| crystal | symmetry | system | lab value | functional | remark | result |
|---|---|---|---|---|---|---|
| MnBPb | P21/m, #11 | - | - | GGA-PBEsol | - | magnetic moment 0.7 Bohr magnetons per atom |
| NaLaSn2O6 | P4/mmm, #123 | - | - | MS2 | - | calculated band-gap energy 2.1 eV |
| Ge4Te3Se | Pm-3m | - | - | GGA-PBEsol | - | average volume per atom 25 A^3/atom |
| GeSi5 | C222, #21 | (001) biaxial strain, ε = -1.5% | - | Tersoff (force field) | - | energy difference ΔE with respect to the unstrained lattice 4.206 meV atom⁻¹; direction-averaged in-plane stress σ_ip (positive for tension) -2.218 GPa |
| zinc blende SnC | F-43m, #216 | - | - | GGA-PBEsol | - | birefringence Δn (n_e − n_o) 0.000 |
| MnCu2Sn | I4/mmm, #139 | - | MnCu2Sn (Fm-3m): saturation moment per atom 1.02 μB | r²SCAN | not the ground state | magnetic moment 0.0 Bohr magnetons per atom |
| Mg3Cd3SSe5 | P3m1, #156 | - | - | MGGAC | - | calculated band-gap energy 2.3 eV |
| ZnGeSi2N4 | I-4, #82 | - | - | GGA-PBEsol | - | average volume per atom 11 A^3/atom |